With PBEsol on r²SCAN+rVV10 geometries, we obtain for a vacuum-separated HfO2 (100) slab containing 6 cation planes and constructed from the antipolar orthorhombic structure (space group Pbca) (hkl in the 10.0 × 5.2 × 5.0 Å cell setting, NH-for-O substitution at 2 per 26 Å² on each face) (remark: not checked against measurements; sensitive to the arrangement of H) a magnitude of the vacuum potential step across the slab of 0.00 eV.

With PBEsol on r²SCAN+rVV10 geometries, we obtain for a (111) slab in vacuum with 5 cation layers cleaved from bulk cubic ZrO2 (space group P-43m) (4 H2O(ads) per side per cell, cell area 45 Å²) (remark: not checked against measurements; the film left that phase as it relaxed, and what it became depends on the search; some molecules are loosely bound and turn easily; sensitive to the arrangement of H) a magnitude of the vacuum potential step across the slab of 0.45 eV.